Task: estimate the PBEsol result for neutral Se on the In site (SeIn) (next to 3 In and 3 Se) in In3Se2 (R-3m, rhombohedral) (35-site supercell, μ_In at the In-rich limit).
Answer: formation enthalpy 1.07 eV

Q: What does HSE06 give for a neutral Sr interstitial in SrAu2ZnGa (I-4m2) (25-atom cell, from the pure elements) (remark: doubtful: it includes the strain energy of another functional's geometry)?
A: The formation enthalpy is 1.97 eV.

Q: What does HSE06 give for a neutral Sr vacancy (site 2 of 2) in Sr3Al2MoO9 (P-3m1) (45-atom cell, from the pure elements) (remark: doubtful: it includes the strain energy of another functional's geometry)?
A: The formation enthalpy is 9.36 eV.

Task: estimate the TM result for a neutral Ga interstitial (Ga_i) in ScZnGa5 (P4/mmm, tetragonal) (28-atom supercell, elemental reference states) (remark: doubtful: it includes the strain energy of another functional's geometry).
Answer: formation enthalpy 0.24 eV

Q: What does LDA give for a neutral Si-on-Mo antisite (15-fold site) in Mo9NiSi6 (C2) (32-atom cell, from the pure elements) (remark: doubtful: it includes the strain energy of another functional's geometry)?
A: The formation enthalpy is 1.50 eV.

Task: estimate the PBEsol result for neutral Ge on the Zn site (GeZn) (8-fold site) in Ru4Zn2SnGe (P4/mmm, tetragonal) (32-atom supercell, elemental reference states).
Answer: formation enthalpy -0.89 eV

Q: What does r2SCAN give for a neutral Si interstitial in TaSi2C3 (Cm) (36-atom cell, from the pure elements)?
A: The formation enthalpy is 2.55 eV.

Task: estimate the LDA result for a neutral Pb vacancy in La2PbSnO6 (R3) (40-atom cell, from the pure elements) (remark: doubtful: it includes the strain energy of another functional's geometry).
Answer: formation enthalpy 2.80 eV

Q: What does PET-OMat-S (machine-learned potential) give for neutral Mg on the Al site (MgAl) (site 2 of 3) in MgLa2Zn3Al4 (P-4m2, tetragonal) (30-atom supercell, elemental reference states)?
A: The formation enthalpy is 0.46 eV.

Q: What does MACE-MPA-0 (machine-learned potential) give for neutral B on the Ge site (BGe) in Sc3Ir3BGe2 (P31m, trigonal) (27-atom supercell, elemental reference states)?
A: The formation enthalpy is 1.00 eV.

Q: What does HSE06 give for a neutral S vacancy (VS) (next to 2 Cd and 3 Pb) in Pb3CdS4 (Imm2, orthorhombic) (24-atom supercell, elemental reference states) (remark: doubtful: it includes the strain energy of another functional's geometry)?
A: The formation enthalpy is 2.11 eV.

Q: What does PET-MAD-S 1.6 (machine-learned potential) give for neutral Ti on the In site (TiIn) in Hf2TiInN (P4/mmm, tetragonal) (30-atom supercell, elemental reference states)?
A: The formation enthalpy is 0.18 eV.

Task: estimate the r2SCAN+D3(BJ) result for neutral interstitial H (H_i) in Ba2AlTaO6 (Fm-3m, cubic) (40-atom supercell, elemental reference states).
Answer: formation enthalpy 2.92 eV

Q: What does PBEsol give for a neutral P vacancy (VP) in a sheet of AuPS2 (32-atom supercell, elemental reference states)?
A: The formation enthalpy is 0.68 eV.

Task: estimate the HSE06 result for a neutral O vacancy (VO) in SrCu7O12 (Im-3, cubic) (40-atom supercell, elemental reference states) (remark: doubtful: it includes the strain energy of another functional's geometry).
Answer: formation enthalpy -0.18 eV

Task: estimate the HSE06 result for neutral Ga on the Y site (GaY) in Y2Ir4GaGe3 (P-4m2, tetragonal) (30-atom supercell, elemental reference states) (remark: doubtful: it includes the strain energy of another functional's geometry).
Answer: formation enthalpy 3.64 eV

Q: What does PBEsol give for a neutral Ge vacancy in Ti3Ge (Pm-3n) (32-atom cell, Ge-rich)?
A: The formation enthalpy is 4.45 eV.

Q: What does LDA give for a neutral Zr vacancy (site 1 of 3) in Zr5Ru6Al (Immm) (24-atom cell, from the pure elements) (remark: doubtful: it includes the strain energy of another functional's geometry)?
A: The formation enthalpy is 5.29 eV.

Q: What does PBEsol give for a neutral U vacancy (VU) in UNi4Zn (F-43m, cubic) (24-atom supercell, elemental reference states)?
A: The formation enthalpy is 2.44 eV.

Q: What does HSE06 give for a neutral Hf vacancy (VHf) in ScHf6N8 (Fm-3m, cubic) (30-atom supercell, elemental reference states) (remark: doubtful: it includes the strain energy of another functional's geometry)?
A: The formation enthalpy is 5.24 eV.

Q: What does PET-OMat-S (machine-learned potential) give for neutral Pd on the Te site (PdTe) in SrPdTe (P63/mmc, hexagonal) (24-atom supercell, elemental reference states)?
A: The formation enthalpy is 2.47 eV.

Task: estimate the MACE-MPA-0 (machine-learned potential) result for a neutral Ba vacancy (9-fold site) in Ba3Ti4O9 (R-3m) (32-atom cell, from the pure elements).
Answer: formation enthalpy 1.22 eV

Task: estimate the SOGGA result for a neutral S interstitial (S_i) in KVS2O8 (R-3, rhombohedral) (36-atom supercell, elemental reference states) (remark: doubtful: it includes the strain energy of another functional's geometry).
Answer: formation enthalpy 3.15 eV

Q: What does PET-MAD-S 1.6 (machine-learned potential) give for a neutral Bi vacancy (VBi) in Sr4Bi2Sb (I-42d, tetragonal) (28-atom supercell, elemental reference states)?
A: The formation enthalpy is 0.58 eV.

Q: What does HSE06 give for a neutral Ga vacancy (VGa) in AgGaTe2 (R3m, rhombohedral) (28-atom supercell, elemental reference states) (remark: doubtful: it includes the strain energy of another functional's geometry)?
A: The formation enthalpy is 1.51 eV.

Task: estimate the r2SCAN-L result for a neutral Cd vacancy (site 2 of 3) in Cd3Hg2ZnS6 (P3m1) (48-atom cell, from the pure elements) (remark: doubtful: it includes the strain energy of another functional's geometry).
Answer: formation enthalpy 3.71 eV

Task: estimate the mBEEF result for a neutral As vacancy (VAs) (site 1 of 4) in In2GaAs2Sb (Pmm2, orthorhombic) (24-atom supercell, elemental reference states) (remark: doubtful: it includes the strain energy of another functional's geometry).
Answer: formation enthalpy 2.70 eV

Q: What does PET-OMAD-S (machine-learned potential) give for neutral Mo on the Nb site (MoNb) in NbWMo6 (P4/mmm, tetragonal) (32-atom supercell, elemental reference states)?
A: The formation enthalpy is 0.32 eV.

Task: estimate the LDA result for a neutral Zn vacancy (VZn) in Zr4ZnO2 (P21/m, monoclinic) (28-atom supercell, elemental reference states) (remark: doubtful: it includes the strain energy of another functional's geometry).
Answer: formation enthalpy 1.92 eV

Task: estimate the PBEsol result for neutral Mo on the Fe site (MoFe) (site 2 of 4) in Mo3RuFe8 (P3m1, trigonal) (36-atom supercell, elemental reference states).
Answer: formation enthalpy 0.48 eV

Task: estimate the PET-MAD-S 1.6 (machine-learned potential) result for a neutral Al vacancy (VAl) (site 2 of 2) in In2GaAlP4 (Pm, monoclinic) (32-atom supercell, elemental reference states) (remark: doubtful: the cell, or its vacuum, may be too small for this result).
Answer: formation enthalpy 3.83 eV

Q: What does r2SCAN give for neutral Rh on the Ca site (RhCa) (site 2 of 2) in Ca3CuRhO6 (C2/c, monoclinic) (44-atom supercell, elemental reference states) (remark: doubtful: it includes the strain energy of another functional's geometry)?
A: The formation enthalpy is 5.95 eV.